First-principles data

Task: estimate the EAM (force field) result for the Mg-Pd-Au-Al compound Mg₄Pd₃AuAl₂ [C2, monoclinic] (remark: doubtful: it relaxed to a cell whose proportions differ from the given one's by over 8%).
Answer: volume 19.4 Å³ per atom

Task: estimate the r2SCAN+D3(BJ) result for the Sr-Mg-Al-In compound Sr₂MgAlIn₂ [Cm, monoclinic] (+0.75% [010] uniaxial strain).
Answer: density of states within about 0.2 eV of the Fermi level 0.378 states/eV per atom, energy relative to the unstrained cell 0.397 meV/atom and uniaxial stress, positive in tension 0.546 GPa

Task: estimate the vdW-DF-cx result for the Sr-Ag-Au-Bi compound Sr₂AgAuBi₂ [Cm, monoclinic] (remark: doubtful: it includes the strain energy of another functional's geometry).
Answer: formation energy -0.67 eV per atom

Q: What does HSE06 give for BaSnTe [P-6m2] (remark: doubtful: it includes the strain energy of another functional's geometry)?
A: The formation energy is -0.76 eV per atom.

Task: estimate the r2SCAN result for NbTiN (niobium titanium nitride) [P31m, trigonal] (remark: doubtful).
Answer: resistivity from phonons at 300 K (in the basal plane) 72.43 μΩ cm, resistivity from phonons at 300 K (along c) 56.89 μΩ cm, electron-phonon coupling constant λ 0.290 and electrons' mean free path at 300 K 5.143 nm

Q: What does r2SCAN give for Mg₂As₂S₄BrCl [Cm, monoclinic] (fixed Mg₂Sb₂S₄BrCl cell)?
A: The mean distance to the nearest neighbour is 2.409 Å and the mean distance from the As site to its first shell of neighbours is 2.551 Å.

Q: What does PBEsol+DMFT give for W₂Mo₂Si₇Ge [I4mm, tetragonal]?
A: The theoretical band gap is 0.00 eV.

Q: What does HSE06 give for Ba₂SrRuO₆ (barium strontium ruthenium oxide) [I4/m, tetragonal] ((001) in-plane biaxial strain of -1.5%, no out-of-plane cell relaxation) (remark: not the ground state)?
A: The magnetic moment is 0.20 μB per atom.

Task: estimate the PBEsol result for Y3Sc2GaN6 [P3m1].
Answer: bulk modulus 187 GPa

Q: What does r2SCAN give for ZnTe (zinc telluride) [Pmmn, orthorhombic]?
A: The density is 5.183 g/cm³, the mean distance to the nearest neighbour is 2.627 Å, the lattice constant a is 4.311 Å, the lattice constant b is 13.36 Å, the lattice constant c is 6.440 Å and the mean distance from the Zn site to its 4 nearest neighbours is 2.660 Å.
When ZnTe (sphalerite, F-43m) is measured, the density is 5645 kg/m³.

Task: estimate the SevenNet-0 (machine-learned potential) result for Pd2PtAu [P4/mmm].
Answer: lowest optical phonon at the zone centre (negative if imaginary) 57.89 cm⁻¹

Task: estimate the r2SCAN result for MgCd₂WO₆ (magnesium cadmium tungsten oxide) [R3, rhombohedral] (P = 7.5 GPa).
Answer: theoretical band gap 3.11 eV

Q: What does PBE0-1/3+SOC give for Cd2Zn2S3Se [Amm2]?
A: The theoretical band gap is 3.32 eV.

Task: estimate the LDA result for SrAg₂Te₂ (strontium silver telluride) [P-3m1, trigonal].
Answer: lowest optical phonon at the zone centre (negative if imaginary) 31.77 cm⁻¹

Task: estimate the PBEsol result for WMo2Al [P42/mmc].
Answer: theoretical band gap 0.00 eV

Q: What does PET-MAD-S 1.6 (machine-learned potential) give for MgAlSiN₃ [P2₁, monoclinic]?
A: The formation energy is -1.47 eV per atom.

Task: estimate the HSE06 result for MgAl₂TiO₆ (magnesium aluminum titanium oxide) [R3, rhombohedral] (-3.6% [0001] uniaxial strain).
Answer: lattice constant a 4.945 Å, lattice constant c 12.77 Å, density 4.091 g/cm³, mean distance to the nearest neighbour 1.877 Å, shortest distance from Ti to its first shell of neighbours 1.894 Å and longest distance from Ti to its first shell of neighbours 2.024 Å

Task: estimate the r2SCAN+rVV10 result for the Ni-Cu-Sn compound NiCu₂Sn₂ [P-6m2, hexagonal].
Answer: theoretical band gap 0.00 eV

Q: What does r2SCAN give for MgCd7SSe7 [P3m1] (-1% biaxial strain in the (0001) plane)?
A: The volume is 27.8 Å³ per atom.

Task: estimate the PBEsol result for the Mg-Y-Zn-Au compound Mg₂Y₂ZnAu₃ [I4mm, tetragonal].
Answer: density of states within about 0.2 eV of the Fermi level 0.496 states/eV per atom, shear modulus (Hill average) 27.47 GPa, Young's modulus (Hill average) 73.88 GPa, elastic constant C11 129.2 GPa, elastic constant C12 30.81 GPa and elastic constant C13 71.38 GPa

Q: What does WC give for Sn₂GeSi₅ [P3m1, trigonal] (remark: doubtful: the average over energy may be far from the value at the Fermi level itself, and can even change the other way)?
A: The density of states within about 0.2 eV of the Fermi level is 0.097 states/eV per atom.

Q: What does r2SCAN give for ScBiS₃ (scandium bismuth sulfide) [R3c, rhombohedral] (-0.8% [1-100] uniaxial strain)?
A: The energy relative to the unstrained cell is 0.318 meV/atom and the uniaxial stress, positive in tension is -0.535 GPa.

Task: estimate the WC result for MgPbPAs [I212121].
Answer: volume 27.5 Å³ per atom

Q: What does r2SCAN give for HfZrMoRh [P4mm]?
A: The formation energy is -0.50 eV per atom.

Task: estimate the PET-OMat-S (machine-learned potential) result for the Ca-Ir-Sn compound CaIrSn₃ [I4mm, tetragonal].
Answer: volume 25.9 Å³ per atom

Task: estimate the r2SCAN result for TaNb5Ru2 [I4/mmm].
Answer: formation energy -0.23 eV per atom

Q: What does r2SCAN give for CsAgS [P63/mmc]?
A: The theoretical band gap is 0.92 eV.

Task: estimate the DD-PBE0 result for Ba₂AlTaO₆ (barium aluminum tantalum oxide) [Fm-3m, cubic] (P = 10 GPa).
Answer: theoretical smallest direct gap 5.577 eV

Task: estimate the PBEsol result for CdZn₂S₃ (cadmium zinc sulfide) [P6₃mc, hexagonal].
Answer: lowest optical phonon at the zone centre (negative if imaginary) 31.01 cm⁻¹, mean lattice thermal conductivity at 300 K 10.60 W/(m K), lattice thermal conductivity across the c axis at 300 K 11.58 W/(m K) and mean lattice thermal conductivity at 300 K with a single isotope of each element 11.25 W/(m K)

Task: estimate the HSE06 result for Y3Au2In [P4/mmm].
Answer: bulk modulus 76 GPa

Task: estimate the MACE-MPA-0 (machine-learned potential) result for the Hf-Au-Li compound Hf₂Au₃Li [P4mm, tetragonal].
Answer: volume 18.1 Å³ per atom

Task: estimate the WC result for KNaLi2S2 [P4mm].
Answer: formation energy -1.23 eV per atom